Computed values

- NaSr<sub>3</sub>PbB<sub>3</sub>N<sub>6</sub> (space group R-3m, #166): mTASK reciprocal of the direction-averaged inverse hole effective mass 0.734 m_e
- BaSrZn<sub>2</sub>O<sub>4</sub> (space group Amm2, #38): PBEsol (remark: doubtful) reciprocal of the direction-averaged inverse hole effective mass 1.188 m_e
- Ba<sub>3</sub>SrPd<sub>4</sub>Te<sub>4</sub> (space group C2, #5): optB88-vdW (remark: doubtful) reciprocal of the direction-averaged inverse hole effective mass 0.445 m_e
- Li<sub>12</sub>As<sub>2</sub>BiP (space group Imm2, #44): r2SCAN (remark: doubtful) reciprocal of the direction-averaged inverse hole effective mass 0.430 m_e